crystal, space group, theory, result
monoclinic LiTiSi₂O₆, C2/c, r2SCAN+U, absolute value of the nuclear quadrupole coupling constant of titanium 49.5 MHz; highest ν_NQR(Ti) 10.5 MHz; electric field gradient (EFG) V_zz at silicon nuclei -2.44 ×10²¹ V/m²; quadrupole asymmetry parameter for silicon 0.45
Mg2HgZnSe4, I-42m, r2SCAN+rVV10, absolute value of the nuclear quadrupole coupling constant of zinc 1.86 MHz; highest ν_NQR(Zn) 0.557 MHz; electric field gradient (EFG) V_zz at selenium nuclei 12.0 ×10²¹ V/m²; quadrupole asymmetry parameter for selenium 0.78